Computed values

PBEsol on r2SCAN geometries run on Ni-site Cu in amorphous Zr61Ni39, arithmetic mean over sites (remark: the same calculation in r2SCAN missed its lab check; a learned potential made the glass; only 2 sites gave a value; sites were chosen for an easy hop of the host's atom) finished: vacancy-assisted diffusion activation energy measured from the Ni self-diffusion value (difference of migration barriers, less the binding to the vacancy) = -0.01 eV
RPBE on r2SCAN geometries run on Ni-site Al in amorphous Ni50Ta50, arithmetic mean over sites (remark: the same calculation in r2SCAN missed its lab check; a learned potential made the glass; only 2 sites gave a value; sites were chosen for an easy hop of the host's atom) finished: vacancy-assisted diffusion activation energy measured from the Ni self-diffusion value (difference of migration barriers, less the binding to the vacancy) = 0.25 eV